First-principles data

GGA-PBEsol predicts that a neutral magnesium-on-gallium antisite defect in normal spinel Ga<sub>2</sub>MgO<sub>4</sub> (28-atom cell, from the pure elements) has a ΔE<sub>f</sub> of 0.79 eV. DFT-LDA predicts that a neutral Te vacancy in Zr3Te2S (space group R32) (24-atom cell, from the pure elements) (remark: doubtful: it includes the strain energy of another functional's geometry) has a ΔE<sub>f</sub> of 4.44 eV. SevenNet-0+D3(BJ) (machine-learned potential) predicts that a neutral tellurium-on-selenium antisite defect (next to 3 Mo) in trigonal ordered W<sub>0.5</sub>Mo<sub>0.5</sub>SeTe (space group P3m1, #156) (24-atom cell, from the pure elements) has a ΔE<sub>f</sub> of 0.50 eV. r²SCAN gives a neutral vacant strontium site in orthorhombic HfO<sub>3</sub>Sr (space group Pnma, #62) (40-atom cell, from the pure elements) a ΔE<sub>f</sub> of 9.75 eV. PBE+D3(BJ) gives a neutral vacant aluminum site (site 2 of 3) in monoclinic Al<sub>3</sub>As<sub>2</sub>P (space group Cc, #9) (36-atom cell, from the pure elements) (remark: doubtful: it includes the strain energy of another functional's geometry) a ΔE<sub>f</sub> of 4.40 eV. r²SCAN predicts that a neutral vacant carbon site (site 1 of 3) in trigonal C<sub>3</sub>GeSi<sub>3</sub>Sn (space group P3m1, #156) (32-atom cell, from the pure elements) has a ΔE<sub>f</sub> of 2.73 eV. r²SCAN gives a neutral vacant ruthenium site in CsCl-type RuTi (32-atom cell, Ti-rich) a ΔE<sub>f</sub> of 1.29 eV. MS2 predicts that a neutral vacant oxygen site (site 2 of 2) in rhombohedral ordered MgGe<sub>0.5</sub>Si<sub>0.5</sub>O<sub>3</sub> (space group R3, #146) (40-atom cell, from the pure elements) (remark: doubtful: it includes the strain energy of another functional's geometry) has a ΔE<sub>f</sub> of 5.21 eV. GGA-PBE gives a neutral Te interstitial in Ge4SSe2Te (space group R3m) (32-atom cell, from the pure elements) a ΔE<sub>f</sub> of 1.88 eV. PET-MAD-S 1.6 (machine-learned potential) predicts that a neutral vacant hafnium site (site 1 of 2) in monoclinic Hf<sub>2</sub>N<sub>3</sub>Ti (space group C2/m, #12) (36-atom cell, from the pure elements) has a ΔE<sub>f</sub> of 1.59 eV. r²SCAN predicts that neutral hydrogen in an interstitial position in hexagonal ordered NbS<sub>0.5</sub>Se<sub>1.5</sub> (space group P-6m2, #187) (36-atom cell, from the pure elements) (remark: doubtful: it includes the strain energy of another functional's geometry) has a ΔE<sub>f</sub> of -0.68 eV. PET-OMAD-S (machine-learned potential) gives a neutral selenium-on-sulfur antisite defect (site 1 of 3) in a sheet of ordered SnS<sub>1.5</sub>Se<sub>0.5</sub> (36-atom cell, from the pure elements) a ΔE<sub>f</sub> of 0.16 eV.